Calculated properties

r²SCAN+rVV10//rev-vdW-DF2 gives adsorbed CH₃CHCH → adsorbed CH₂CHCH + adsorbed H on η2-CuAl(001) with Al/Cu termination, lattice axes labelled so that b < c < a (remark: not checked against measurements) a reaction energy with each species adsorbed separately of 0.07 eV.
r²SCAN+rVV10 predicts that the ligand transfer F* + SiCl3(CH3) → Cl* + SiFCl2(CH3), which hands Cl to a top In atom (originally bonded to 3 O and 3 F) on fluorinated In₂O₃(111) surface of the bixbyite phase at a F coverage of 3.4 nm⁻² (1.78 nm² slab cell) (remark: not checked against measurements) has an E_rxn, isolated reactants to isolated products of -0.91 eV, a reaction energy to the adsorbed products, referenced to the separated reactants, excluding desorption of -1.56 eV and an energy change on desorption of the gaseous product of 0.65 eV.
rev-vdW-DF2//r²SCAN+rVV10 gives the ligand transfer F* + Si(CH3)4 → CH3* + SiF(CH3)3, which hands CH3 to a top Sn atom (originally bonded to 5 O and 1 F) on rutile SnO₂(110) fluorinated to a coverage of 9.3 F atoms/nm² (1.29 nm² slab cell) (remark: not checked against measurements; sensitive to the slab's thickness; the product has a lower form) an E_rxn, isolated reactants to isolated products of 0.50 eV and an energy change on desorption of the gaseous product of 1.21 eV.
r²SCAN+rVV10//rev-vdW-DF2 gives the reaction CHCHCCHO* + O* → CHCHCCO* + OH* on the Rh(100) surface (remark: not checked against measurements) a reaction energy with each species adsorbed separately of 0.28 eV.
optB88-vdW//rev-vdW-DF2 predicts that the reaction Ni(iPr-amd)2* → Ni(iPr-amd)* + iPr-amd* on Al-terminated NiAl(100) (iPr-amd: N,N'-diisopropylacetamidinate) (remark: this method puts whole depositions too far uphill; an adsorbed state has a lower form, perhaps behind a barrier) has a reaction energy with each species adsorbed separately of -5.76 eV.
RPBE//rev-vdW-DF2 predicts that the reaction AlH(Cp)* → Al(Cp)* + H* on Al/Cu-terminated θ-CuAl2(101) (remark: this method puts whole depositions too far uphill) has a reaction energy with each species adsorbed separately of -0.26 eV.
rev-vdW-DF2 on r²SCAN+rVV10 geometries gives the reaction Ge-O + HCl → Ge-Cl + H-O of one molecule with one Ge-O bond in amorphous GeO2 (at one 1.74 Å bond picked as typical, with the attacked Ge bonded to 4 O, and the leaving O to 2 Ge at an angle of 126° to the bond) (remark: the same calculation in r2SCAN+rVV10 missed its lab check on reaction energies; a learned potential made the glass; the attacked bond doesn't fully break) a net reaction energy E_rxn (reference: molecule in vacuum and empty glass matrix, negative values favorable) of 0.62 eV.
rev-vdW-DF2 on r²SCAN+rVV10 geometries gives the reaction La-O + H2O → La-OH + H-O of one molecule with one La-O bond in amorphous La2O3 (at one 2.45 Å bond picked for a low transition state, with the attacked La bonded to 6 O, and the leaving O to 4 La at angles of 91°, 102° and 152° to the bond) (remark: the same calculation in r2SCAN+rVV10 missed its lab check on reaction energies; a learned potential made the glass; other bonds change too; the search is unsure in glasses with a metal; the attacked bond doesn't fully break) a net reaction energy E_rxn (reference: molecule in vacuum and empty glass matrix, negative values favorable) of -1.43 eV.
rev-vdW-DF2//r²SCAN+rVV10 gives the etch step (*Ge)SiHCl2 + H(g) → *Ge• + SiH2Cl2(g) (H• breaking the last Si-Ge back bond, from the Si side) on Ge(111) with one H on each top Ge atom (1.25 nm² slab cell) (remark: not checked against measurements; its electronic state is in doubt) an E_rxn, isolated reactants to isolated products of -1.54 eV, a reaction energy to the adsorbed products, referenced to the separated reactants, excluding desorption of -1.77 eV and an energy change on desorption of the gaseous product of 0.23 eV.
RPBE//r²SCAN+rVV10 predicts that the etch step (*Si)(*SiF)2SiF + F(g) → Si-F-Si, with the radical bridging the two atoms whose bond has parted (F• breaking the Si-Si chain bond) on Si(110) with one F on each top Si atom (1.25 nm² slab cell) (remark: not checked against measurements; a structure isn't fully relaxed) has an energy of the product relative to the separated reactants of -2.32 eV.
rev-vdW-DF2 predicts that the elementary step SiHOC(CH₃)(CHC(CH₃)(O))* → SiH* + acac* on Sc/Si-terminated ScSi(010), axis setting c < a < b (acac: acetylacetonate) (remark: not checked against measurements) has a reaction energy with each species adsorbed separately of -0.63 eV.
HSE06-D3(BJ)//r²SCAN+rVV10 predicts that the reaction O-GeCl3* + Sb(SiMe3)3 → O-GeCl2(Sb(SiMe3)2)* + SiMe3Cl (ligand swap with a co-reactant; following O-H* + GeCl4 → O-GeCl3* + HCl; the grafted Ge is bonded to one O of the surface) on silanol-terminated SiO₂(101) in the α-cristobalite structure, αOH = 4.9 OH/nm² (single silanols only) (in-plane supercell area 1.63 nm²) (remark: not checked against measurements) has an energy of reaction between isolated reactants and isolated products of -1.39 eV, a reaction energy ΔE, separated reactants → separated products, at the most favorable site found of -1.73 eV, a reaction energy to the adsorbed product state, referenced to the separated reactants, before desorption of -2.14 eV and a ΔE_des of the gaseous product of 0.75 eV.
r²SCAN+rVV10 predicts that the reaction CH4(g) → CH3* + H* (dissociative adsorption; CH3 goes to the In rest atom and H to the In adatom) at an adatom and the nearest rest atom (bare In and bare In) on clean InN(0001) 2x2, In adatom model (in-plane supercell area 1.30 nm²) (remark: not checked against measurements; its electronic state is in doubt; the path was followed in a higher electronic state) has an E(product) − E(separated reactants) of -0.35 eV.
rev-vdW-DF2 predicts that the surface reaction SiH₂I₂* → SiH₂I* + I* over PtSi(011), Si-terminated, axes b < a < c, with a preadsorbed Si density of 15.8 per nm² (slab cell with a surface area of 1.58 nm²) (remark: not checked against measurements; the surface itself rearranges; the layer rearranges into a lower form than its reference; the search may have missed a lower arrangement of the layer) has a reaction energy with each species adsorbed separately of -1.37 eV.
RPBE//rev-vdW-DF2 gives SiBrI(ads) → SiI(ads) + Br(ads) on Si-terminated Mo₅Si₃(110) (remark: not checked against measurements) a reaction energy with each species adsorbed separately of -0.42 eV.
r²SCAN on r²SCAN+rVV10 geometries predicts that the reaction Zn-O + NH3 → Zn-NH2 + H-O of one molecule with one Zn-O bond in non-crystalline InGaZnO₄ (minimum over the sampled bonds of this type) (remark: the same calculation in r2SCAN+rVV10 missed its lab check on reaction energies; a learned potential made the glass; the search is unsure in glasses with a metal; the attacked bond doesn't fully break) has a net reaction energy E_rxn (reference: molecule in vacuum and empty glass matrix, negative values favorable) of -0.07 eV.
r²SCAN+rVV10//rev-vdW-DF2 predicts that SiBrI₃* dissociation to SiI₃* + Br* over the hexagonal MoSi₂(101̄1) surface with Si termination (remark: not checked against measurements; the surface itself rearranges; an adsorbate has partly split) has a reaction energy with each species adsorbed separately of -1.73 eV.
optB88-vdW//rev-vdW-DF2 predicts that the reaction Zr(MeCp)* → Zr(cyclo[C(CH3)CHCCHCH])* + H* on Al-terminated D023-ZrAl3(110) (remark: this method puts whole depositions too far uphill) has a reaction energy with each species adsorbed separately of 0.61 eV.
RPBE//rev-vdW-DF2 gives the reaction Hf(MeCp)N* → Hf(MeCp)* + N* on Hf/N-terminated HfN(100) (remark: this method puts whole depositions too far uphill) a reaction energy with each species adsorbed separately of 2.04 eV.
optB88-vdW//rev-vdW-DF2 predicts that loss of SiH₃ from adsorbed Si₃H₈, giving SiH₃SiH₂* and SiH₃*, on Si-terminated NiSi₂(111) already carrying 1.7 PF₃ per nm² (slab cell with a surface area of 1.15 nm²) (remark: not checked against measurements; an adsorbed state may be short-lived) has a reaction energy with each species adsorbed separately of -1.10 eV.
rev-vdW-DF2//r²SCAN+rVV10 gives the reaction OH* + NH3 → NH2* + H2O (surface group's replacement) on hydroxylated wz-ZnO(0001) with 5.6 bridging OH per nm² (in-plane supercell area 1.08 nm²) (remark: not checked against measurements; the polar slab has an unscreened field; the product isn't quite the equation's) an energy of reaction between isolated reactants and isolated products of 0.35 eV, a reaction energy to the adsorbed product state, referenced to the separated reactants, before desorption of -0.68 eV and a ΔE_des of the gaseous product of 1.03 eV.
HSE06-D3(BJ)//r²SCAN+rVV10 gives the ligand transfer F* + SiBr4 → Br* + SiFBr3, which hands Br to a top Al atom (originally bonded to 3 O and 3 F) on fluorinated (0001)-oriented alpha-phase Al₂O₃, fluorine areal density 15.3×10¹⁴ cm⁻² (1.37 nm² slab cell) (remark: not checked against measurements; a surface atom is also pulled from its site; the product has a lower form) an E_rxn, isolated reactants to isolated products of 2.28 eV and an energy change on desorption of the gaseous product of 0.54 eV.
optB88-vdW//rev-vdW-DF2 gives the reaction Ti(cyclo[CCHCHCHCH])(Cp)* → Ti(Cp)* + cyclo[CCHCHCHCH]* on N/Ti-terminated TiN(100) (remark: this method puts whole depositions too far uphill) a reaction energy with each species adsorbed separately of 1.61 eV.
RPBE//rev-vdW-DF2 gives the reaction Pt(cyclo[C(CH2)CHCHCHCH])* → Pt* + cyclo[C(CH2)CHCHCHCH]* on Pt(111) (remark: this method puts whole depositions too far uphill; an adsorbate's ring lies on the surface, and has nearly left its metal) a reaction energy with each species adsorbed separately of 0.01 eV.
r²SCAN+rVV10 predicts that the reaction La-O + HBr → La-Br + H-O of one molecule with one La-O bond in non-crystalline La₂Si₂O₇ (at one representative 2.46 Å La–O bond, attacked La coordinated by 6 O, leaving O by 1 Si and 2 La at 120° and 132° to that bond) (remark: this method missed its lab check on reaction energies; a learned potential made the glass; other bonds change too; the search is unsure in glasses with a metal; the molecule falls apart with no barrier; includes a lasting rearrangement of the glass) has a net reaction energy E_rxn (reference: molecule in vacuum and empty glass matrix, negative values favorable) of 0.02 eV.
rev-vdW-DF2 gives *MoO₂(HBr)(NH)Br → *MoO₂(NH)Br + *HBr on β-Mo₂N(001) (Mo/N-terminated) (remark: this method puts whole depositions too far uphill; the program warned about an electronic state) a reaction energy with each species adsorbed separately of -0.18 eV.
rev-vdW-DF2 gives the reaction SiBrCH3* → SiCH3* + Br* on Si/Ti-terminated C54-TiSi2(131) (axes a < b < c) (remark: not checked against measurements) a reaction energy with each species adsorbed separately of -0.96 eV.
r²SCAN+rVV10//rev-vdW-DF2 gives the Langmuir–Hinshelwood step Co(tmeda)(C₂H₅)Cl* + H* → Co(tmeda)Cl* + C₂H₆* on Co(0001) (tmeda: tetramethylethylenediamine) (remark: this method puts whole depositions too far uphill; a pose with a barely broken bond is lower) a reaction energy with each species adsorbed separately of -0.74 eV.
r²SCAN+rVV10 predicts that the reaction O-SiH3* + H2O → O-SiH2(OH)* + H2 (co-reactant's ligand exchange; following O-H* + SiH3(NiPr2) → O-SiH3* + HNiPr2; the grafted Si is bonded to two O of the surface) on hydroxylated monoclinic HfO2(-111), with 2.3 terminal OH and 2.3 bridging OH per nm² (1.31 nm² cell) (remark: not checked against measurements; a state may be no true minimum) has a ΔE_rxn from separated reactants to products still adsorbed on the surface of -1.92 eV and an energy required to desorb the gaseous product of 0.19 eV.
RPBE//rev-vdW-DF2 predicts that CH₃CCH(a) → CH₃CC(a) + H(a) on the W(110) facet (remark: not checked against measurements) has a reaction energy with each species adsorbed separately of -0.02 eV.
r²SCAN+rVV10//rev-vdW-DF2 predicts that the reaction SiH3* → SiH2* + H* on Si-terminated HfSi(210) (axes b < c < a) (remark: not checked against measurements) has a reaction energy with each species adsorbed separately of 0.08 eV.
RPBE//rev-vdW-DF2 gives BH₂I(a) → BH₂(a) + I(a) on the Mo(111) facet (remark: not checked against measurements) a reaction energy with each species adsorbed separately of -3.48 eV.